Calculated properties

Crystal, Space group, Theory, CIELAB lightness L*, CIELAB red-green coordinate a*, b* (CIELAB color), C*
Sr3LaTe4, Cmmm, r2SCAN+rVV10, 46, 0.00, -12, 12
Ag-Al compound Ag6Al5, P1, r2SCAN, 90, 0.00, 4, 4
Y6Ge3TeS2, C2/m, r2SCAN+rVV10, 65, 2, 1, 3
AgAu6Al2, C2/m, r2SCAN, 91, -1, 5, 5
AgPdSe4, P2/c, r2SCAN, 71, -1, -1, 1
Ti-Zn-In compound Ti3Zn2In, P4/mmm, r2SCAN, 77, 1, 1, 2
hafnium bismuth arsenide Hf2BiAs, P6_3/mmc, r2SCAN, 72, 2, -4, 5
Ni-Rh-In compound NiRh5In6, P2/m, r2SCAN, 75, 1, 6, 6
NiCu5Al2, P4/mmm, r2SCAN, 84, 3, 20, 20
Sc-Zr-Rh compound ScZr6Rh2, C2/m, r2SCAN, 81, 0.00, 4, 4
nickel hafnium nitride NiHf2N2, I4/mmm, r2SCAN, 64, 3, 5, 6
Mg-Pd-Ag compound Mg5Pd4Ag, P4/mmm, r2SCAN, 86, 6, 10, 12
lanthanum nickel copper arsenide La2NiCu3As4, P-4m2, r2SCAN, 77, 0.00, 4, 4
Sc-Ni-Ir-Cu compound Sc4Ni2IrCu, R-3m, r2SCAN, 69, 6, 4, 7
calcium niobium platinum germanide Ca2NbPt3Ge4, P-4m2, r2SCAN, 79, -3, 5, 6
V-W-Ir compound VW2Ir3, Pmmm, r2SCAN, 81, -2, -2, 3
silver rhodium telluride AgRh2Te4, Fd-3m, r2SCAN+rVV10, 74, 1, 3, 3
Fe15Si, Pm-3m, r2SCAN, 77, 1, 3, 3
Ti-Cr-Co compound TiCrCo, Imma, r2SCAN, 82, 1, 1, 1
lanthanum palladium silver antimonide La2Pd4AgSb3, P-4m2, r2SCAN, 73, -1, 3, 4
indium germanide In4Ge, C2/m, r2SCAN, 93, 0.00, -1, 1
Sr-Ir-Pd-Sn compound SrIrPdSn2, P4/nmm, r2SCAN, 79, 1, 14, 14
BaMgAu2Sn, I-4m2, r2SCAN, 82, -2, 9, 9
TaRu3, Imm2, r2SCAN, 85, 0.00, -2, 2